{"compound": "KHf20HTe8", "space_group": "P1", "method": "r2SCAN+rVV10", "elongation of the Wulff polyhedron": 1, "flatness of the equilibrium crystal shape": 5.58, "proportion of the equilibrium particle surface occupied by the dominant facet type [%]": 75, "average surface energy γ_avg of the Wulff particle [J/m^2]": 0.54, "ΔE_f (5 nm particle) [eV per atom]": -0.336, "equilibrium morphology sphericity": 0.58}
{"compound": "Cs5Nb12O32", "space_group": "Cm", "method": "r²SCAN", "E_form [eV per atom]": -2.8}